Calculated properties

marcasite-type OsTe₂, (010)-oriented surface, 6.4 Å film; HSE06 hybrid DFT; electron affinity (EA): 4.65 eV
monoclinic In₂HfSiO₇ (space group No. 8); GGA-PBEsol; conduction-band effective mass: 0.41 m_e
rhombohedral VTa₃NbC₅ (space group No. 160), neutral tantalum vacancy (site 2 of 3), 40-atom cell, from the pure elements; N12 (remark: doubtful: it includes the strain energy of another functional's geometry); formation energy E_f: 5.45 eV
trigonal WTiMo₂S₈ (space group No. 156), neutral sulfur vacancy (site 2 of 8), 36-atom cell; r2SCAN meta-GGA; density of states within about 0.4 eV of the Fermi energy: 0.181 states/eV per atom
trigonal AsS₂ (space group No. 164); rev-vdW-DF2; density of states within about 0.4 eV of the Fermi energy: 0.460 states/eV per atom; G_Hill: 17.47 GPa; modulus of elasticity (Hill average): 46.03 GPa; elastic tensor component C11: 113.2 GPa; elastic tensor component C12: 54.57 GPa; elastic tensor component C13: 16.30 GPa
TaNiGa, film with its surfaces parallel to the (110) planes, about 12 Å thick; HISS+SOC; density of states within about 0.2 eV of the Fermi energy: 0.396 states/eV per atom
Ta8Co (space group I4/mmm), (110) surface, 13.5 Å film; r2SCAN meta-GGA; surface formation energy: 2.68 J m-2
tetragonal Ga₃Al₃N₄P₂ (space group No. 115), carbon atom occupying a phosphorus lattice site, 1 in 8; HSE06 hybrid DFT (remark: doubtful); total magnetization of the cell: 0.000 Bohr magnetons; largest atomic spin magnetic moment: 0.000 Bohr magnetons
Ba3ZnNi2O6 (space group C2); HSE06 hybrid DFT; G_Hill: 35.49 GPa; modulus of elasticity (Hill average): 94.21 GPa; largest atomic spin magnetic moment: 1.659 Bohr magnetons; formation energy referenced to the P3121 phases of BaZnO₂ and BaNiO₂: 2.514 meV per atom; Hill-averaged Poisson ratio: 0.327; aggregate compressional wave velocity VP: 4.911 km/s
orthorhombic CdZn₇Se₂Te₆ (space group No. 25), neutral copper interstitial, 32-atom cell; r2SCAN+SOC; calculated widest DOS gap near the Fermi level EF: 1.096 eV; calculated occupied-unoccupied gap: 0.000 eV
monoclinic Ga₃SiSn₄Bi₄ (space group No. 8); r2SCAN meta-GGA; ΔHf: 0.27 eV/atom
monoclinic Cd₄ZnHgS₆ (space group No. 8); r2SCAN meta-GGA; photon energy at which the absorption coefficient reaches 10 μm⁻¹: 2.847 eV; absorption index k at 589 nm: 0.233; n(193 nm): 2.365; absorption index k at 193 nm: 1.771
tetragonal Ba₃Y₂O₆ (space group No. 139), (101)-oriented surface, 4.3 Å film; DFT-LDA; ionization potential: 3.93 eV
trigonal TaW₄Mo (space group No. 164); r2SCAN+D3(BJ)-ATM+SOC; ΔHf: -0.07 eV/atom
monoclinic PbSnSSe (space group No. 11), (010)-oriented surface, 8.4 Å film; DFT-LDA; electron affinity (EA): 3.89 eV
fluorite-type NiSi₂, (311)-oriented surface, 19.5 Å film; optPBE-vdW; density of states within about 0.2 eV of the Fermi energy: 0.266 states/eV per atom
rhombohedral Mg₂RhBiO₆ (space group No. 146), titanium atom occupying a rhodium lattice site, 1 in 4; r2SCAN meta-GGA; lattice parameter along the a axis: 5.270 Å; unit-cell parameter c: 14.10 Å; doped-site bond distance d_avg, averaged over the 6 nearest neighbours: 1.995 Å; lattice volume change on a per-atom basis: 0.319 %
orthorhombic ordered SrTe₂.₅Se₀.₅ (space group No. 35); HSE06+BSE; optical transition energy (median): 3.499 eV
TaCuZn2, (110) film, about 8 Å thick, with Au for the outermost Cu; r2SCAN meta-GGA; density of states within about 0.2 eV of the Fermi energy: 0.327 states/eV per atom
tetragonal Zn₄SiGeSe₈ (space group No. 82); PET-OMAD-S (machine-learned potential); bulk modulus K: 49 GPa
Y₂PtSi, film with its surfaces parallel to the (001) planes, about 7 Å thick (on the ordered crystal's own axes); GGA-PBEsol; lattice parameter along the a axis: 4.181 Å; b lattice parameter: 5.708 Å; average distance from each atom to its closest neighbor: 2.747 Å; vertical height h between the lowest and highest atoms: 5.847 Å
tetragonal CuAl₂O₄ (space group No. 141), silicon atom occupying an aluminum lattice site, 1 in 8; GGA-PBEsol; substitution energy: -0.30 eV
rhombohedral Na₂CdSnCl₆ (space group No. 146), neutral cadmium-on-sodium antisite (site 2 of 2), 30-atom cell, from the pure elements; HSE06 hybrid DFT (remark: doubtful: it includes the strain energy of another functional's geometry); formation energy E_f: 3.33 eV
MgAu2Ga (space group P63/mmc), (10-10) surface, 3.8 Å film; vdW-DF-cx; work function: 4.12 eV